First-principles data

BeAl2SiN4 (No. 121) by an optimally tuned hybrid (PBE-based) -> calculated E_g^dir − E_g (optimally tuned hybrid) 0.00 eV, tuned percentage of short-range HF exchange 29.7 %, WF spread Ω for the orbital used to tune the hybrid 1.22 Å²
PrZnGe (P63/mmc) by r2SCAN -> atomic volume 22.2 Å³ per atom